At the rev-vdW-DF2 level, Ni(iPr-amd)2 adsorbed on Ni/Si-terminated NiSi(111) precovered with 0.6 iPr-amd per nm² (1.54 nm² cell, iPr-amd: N,N'-diisopropylacetamidinate) (remark: the surface itself rearranges) shows a shortest adsorbate-to-substrate Ni–Si bond distance of 2.30 angstrom, a shortest bond from adsorbate Ni to surface Ni of 2.42 angstrom, a shortest adsorbate-to-substrate C–Si bond distance of 2.10 angstrom, a shortest adsorbate-to-substrate N–Si bond distance of 1.81 angstrom, a longest C-C bond length in the adsorbate of 1.55 angstrom and a largest Ni-N bond length inside the adsorbate of 2.02 angstrom.